B-for-Si substitution at a Si dangling bond whose Si is back-bonded to two C and one N, near the nitrided SiO2/4H-SiC(11-20) interface, 0.7 Å on the 4H-SiC side of interface 1 | TASK (remark: one site in one model; shallow levels aren't counted) | stable charge state across the 4H-SiC band gap 0.00 e